## beta-gallium oxide (space group C2/m, #12), Li-vacancy pair (Li_Ga–v_O), charge -1, spin 1/2, on the O site with 3 Ga at a mean 1.91 Å and the Ga site with 6 O at a mean 2.00 Å, about C1 symmetry, nucleus: Li with 5 O at 1.93 to 2.25 Å, part of the defect, 3.45 Å from the atom with the most spin
HSE06 results
remark: this charge is never the stable one
contact hyperfine coupling to the lithium-7 nucleus: 0.46 MHz
⁷Li dipolar hyperfine coupling T (A∥ = a_iso + 2T): 1.11 MHz
C_Q(⁷Li): -0.17 MHz
Voronoi spin population of the atom: 0.034 electrons